ZrRh4Zn2Sn [P4/mmm]
functional: r2SCAN
interband ε2 (0.5 eV): 40
interband ε2 (0.75 eV): 33
interband ε2 (1 eV): 25
interband ε2 (1.25 eV): 27
interband ε2 (1.5 eV): 22
interband ε2 (2 eV): 25

CaMg2In5 [I4/mmm]
functional: r2SCAN
interband ε2 (0.5 eV): 129
interband ε2 (0.75 eV): 75
interband ε2 (1 eV): 52
interband ε2 (1.25 eV): 45
interband ε2 (1.5 eV): 30
interband ε2 (2 eV): 18

Pd₂AlSn₄ [R3̄m, rhombohedral]
functional: r2SCAN
interband ε2 (0.5 eV): 75
interband ε2 (0.75 eV): 82
interband ε2 (1 eV): 45
interband ε2 (1.25 eV): 35
interband ε2 (1.5 eV): 30
interband ε2 (2 eV): 35

In4GaBi [Immm]
functional: r2SCAN
interband ε2 (0.5 eV): 169
interband ε2 (0.75 eV): 121
interband ε2 (1 eV): 91
interband ε2 (1.25 eV): 61
interband ε2 (1.5 eV): 46
interband ε2 (2 eV): 26

Zn₁₆Al₁₃ [I4̄3m, cubic]
functional: r2SCAN
interband ε2 (3 eV): 6.8
interband ε2 (5 eV): 1.2

Ti4AuC2S [P-6m2]
functional: r2SCAN
interband ε2 (0.5 eV): 51
interband ε2 (0.75 eV): 55
interband ε2 (1 eV): 51
interband ε2 (1.25 eV): 35
interband ε2 (1.5 eV): 22
interband ε2 (2 eV): 14

MgIr₃Si₇ [R3̄c, rhombohedral]
functional: r2SCAN
interband ε2 (0.5 eV): 27
interband ε2 (0.75 eV): 8.3
interband ε2 (1 eV): 6.2
interband ε2 (1.25 eV): 7.9
interband ε2 (1.5 eV): 13
interband ε2 (2 eV): 12

Y2MnCo3 [P63/mmc]
functional: r2SCAN
interband ε2 (3 eV): 12
interband ε2 (5 eV): 6.0